Calculated properties

- Ba$_{3}$SrNb$_{2}$O$_{9}$ in P-3m1, No. 164, lutetium dopant on a niobium site, on 1 of 4 sublattice sites: DFT-HSE06 calculated largest E$_{g}$ near the Fermi energy 2.030 eV, calculated energy of the lowest unoccupied state relative to the highest occupied state 1.567 eV, net spin magnetic moment per cell 2 μ_B, largest atomic spin magnetic moment 0.654 μ_B
- Sc$_{5}$Si$_{2}$Te in Fmmm, No. 69: DFT (LDA) density of states within about 0.4 eV of the Fermi energy 1.250 states/eV per atom
- HfNb$_{5}$Pd$_{4}$Al$_{6}$ in Amm2, No. 38: DFT-HSE06 density of states within about 0.4 eV of the Fermi energy 0.392 states/eV per atom, alloy formation enthalpy from the P-62m parent compounds Hf$_{3}$Pd$_{2}$Al$_{3}$ and Nb$_{3}$Pd$_{2}$Al$_{3}$ 4.794 meV per atom
- FeNi5 in P2/m: DFT-r2SCAN net spin moment 1.09 μ_B/atom
- WCr, (001) surface slab, roughly 12 Å in thickness, outermost W sites occupied by V: MS-PBEl (remark: doubtful) WF 3.38 eV
- tetragonal Br2Cl4Cs2Ru in I4/mmm: PBEsol+SOC net spin moment 0.22 μ_B/atom
- Ca$_{5}$Sn$_{2}$Sb in Fmmm, No. 69, lead dopant on a tin site, on 1 of 8 sublattice sites: r²SCAN+SOC density of states within about 0.4 eV of the Fermi energy 0.294 states/eV per atom
- (0 1 0) HfSiC$_{2}$ surface in Pmc2$_{1}$, No. 26, 6.2 Å thin film: DFT-r2SCAN E$_{surf}$ 2.21 J/m²